S1 Sb6 Te8, neutral sulfur on the antimony site (site 3 of 3) in a sheet, 30-atom supercell, referenced to the pure elements
functional: r2SCAN meta-GGA
formation energy E_f: 1.5 eV

C2 Sb1 Sc3 [#194], neutral vacant scandium site (3-fold site), 36-atom supercell, referenced to the pure elements
functional: r2SCAN meta-GGA
formation energy E_f: 6.2 eV

CaRu2P2 [I4/mmm], neutral Ca vacancy, 25-atom cell, from the pure elements
functional: PET-OMAD-S (machine-learned potential)
formation energy E_f: 3.0 eV

La2Pt4GaAl3 [P-4m2], neutral H interstitial, 40-atom cell, from the pure elements
functional: HSE06 hybrid DFT
remark: doubtful: it includes the strain energy of another functional's geometry
formation energy E_f: 0.0 eV

Hf2ZrTiO8 [C2/m], neutral Zr-on-Hf antisite, 36-atom cell, from the pure elements
functional: DFT (PBEsol)
remark: doubtful
formation energy E_f: 0.4 eV

HfNiAl5 [P4/mmm], neutral H interstitial, 28-atom cell, from the pure elements
functional: r2SCAN meta-GGA
formation energy E_f: 0.2 eV

In7 P4 Sb3 [#1], neutral vacant phosphorus site (site 4 of 4), 28-atom supercell, referenced to the pure elements
functional: r2SCAN meta-GGA
formation energy E_f: 2.5 eV

Bi2 K1 Rb1 Sn2 [#156], neutral vacant bismuth site (site 1 of 2), 24-atom supercell, referenced to the pure elements
functional: BLYP
remark: doubtful
formation energy E_f: 1.8 eV

Au1 Bi1 Sr2 [#123], neutral vacant gold site, 32-atom supercell, referenced to the pure elements
functional: HSE06 hybrid DFT
remark: doubtful: it includes the strain energy of another functional's geometry
formation energy E_f: 0.7 eV

Zr6FeGa2 [P-62m], neutral N interstitial, 27-atom cell, from the pure elements
functional: r2SCAN meta-GGA
formation energy E_f: -2.9 eV

Bi3 Cu1 O6 [#10], neutral lithium at an interstitial site, 40-atom supercell, referenced to the pure elements
functional: PET-MAD-S 1.6 (machine-learned potential)
formation energy E_f: -1.8 eV

Mg1 Se2 Te6 Zn7 [#1], neutral tellurium interstitial, 32-atom supercell, referenced to the pure elements
functional: HSE06 hybrid DFT
formation energy E_f: 2.1 eV

Ba2CuSi2O7 [C2/c], neutral Ba vacancy, 24-atom cell, from the pure elements
functional: r2SCAN meta-GGA
formation energy E_f: 9.7 eV

HfIr2In [I4/mmm], neutral Ir-on-Hf antisite, 32-atom cell, from the pure elements
functional: HSE06 hybrid DFT
remark: doubtful: it includes the strain energy of another functional's geometry
formation energy E_f: 3.4 eV

Pd1 Ta5 [#123], neutral helium at an interstitial site, 24-atom supercell, referenced to the pure elements
functional: DFT (PBEsol)
formation energy E_f: 3.3 eV

HfPtNiZn [I-4m2], neutral Ni-on-Pt antisite, 32-atom cell, from the pure elements
functional: PET-OMat-S (machine-learned potential)
formation energy E_f: 1.2 eV

Al1 Zn1 [#129], neutral carbon at an interstitial site, Al-rich environment, 32 atoms per supercell
functional: HSE06 hybrid DFT
remark: doubtful: it includes the strain energy of another functional's geometry
formation energy E_f: 1.6 eV

Ba1 Ca4 Sr4 [#139], neutral barium on the strontium site, 27-atom supercell, referenced to the pure elements
functional: PET-OMat-S (machine-learned potential)
formation energy E_f: 0.0 eV

Ta2Pt9Ni [P4/mmm], neutral Ta-on-Pt antisite (site 1 of 4), 24-atom cell, from the pure elements
functional: PET-OMat-S (machine-learned potential)
formation energy E_f: -1.7 eV

BaLa2Zn3 [P4/mmm], neutral Zn-on-La antisite, 24-atom cell, from the pure elements
functional: BEEF-vdW
remark: doubtful: it includes the strain energy of another functional's geometry
formation energy E_f: 1.3 eV

C2 O1 Ti3 [#12], neutral vacant carbon site (site 3 of 3), 36-atom supercell, referenced to the pure elements
functional: HSE06 hybrid DFT
remark: doubtful: it includes the strain energy of another functional's geometry
formation energy E_f: 2.2 eV

B2 Ir3 Lu1 [#191], neutral vacant lutetium site, 36-atom supercell, referenced to the pure elements
functional: DFT (PBEsol)
formation energy E_f: 4.2 eV

Hf3 S7 Se1 Ta1 [#156], neutral vacant hafnium site (site 3 of 3), 36-atom supercell, referenced to the pure elements
functional: PET-OMAD-S (machine-learned potential)
remark: doubtful: it includes the strain energy of another functional's geometry
formation energy E_f: 6.9 eV

Cd8 S7 Se1 [#160], neutral hydrogen at an interstitial site, 48-atom supercell, referenced to the pure elements
functional: PET-OMat-S (machine-learned potential)
formation energy E_f: 1.0 eV

Br4 Rb1 S1 Ta1 [#5], neutral rubidium interstitial, 28-atom supercell, referenced to the pure elements
functional: MACE-MPA-0 (machine-learned potential)
remark: doubtful: it includes the strain energy of another functional's geometry
formation energy E_f: -1.0 eV

Ti1 Zn6 [#166], neutral titanium on the zinc site (next to 3 Ti and 8 Zn), Zn-rich environment, 28 atoms per supercell
functional: DFT (PBEsol)
formation energy E_f: 1.6 eV

Ta3WMo4 [P4/mmm], neutral Ta vacancy (site 1 of 2), 32-atom cell, from the pure elements
functional: PET-MAD-S 1.6 (machine-learned potential)
formation energy E_f: 5.3 eV

Ga6NP2As3 [C2], neutral As-on-P antisite (site 2 of 2), 36-atom cell, from the pure elements
functional: MACE-MPA-0 (machine-learned potential)
formation energy E_f: 0.3 eV

Cd1 Hg1 Te4 Zn2 [#25], neutral zinc on the cadmium site, 32-atom supercell, referenced to the pure elements
functional: r²SCAN+SOC
remark: doubtful: it includes the strain energy of another functional's geometry
formation energy E_f: 0.0 eV

Ni1 Ti2 W1 [#225], neutral vacant titanium site, 32-atom supercell, referenced to the pure elements
functional: HSE06 hybrid DFT
remark: doubtful: it includes the strain energy of another functional's geometry
formation energy E_f: 4.5 eV

Al1 N6 W5 [#156], neutral tungsten on the aluminum site, 48-atom supercell, referenced to the pure elements
functional: PET-MAD-S 1.6 (machine-learned potential)
formation energy E_f: 3.2 eV

Zr2Ti4MoN7 [P-1], neutral N vacancy (next to 1 Mo, 4 Ti and 1 Zr), 42-atom cell, from the pure elements
functional: HSE06 hybrid DFT
remark: doubtful: it includes the strain energy of another functional's geometry
formation energy E_f: 2.1 eV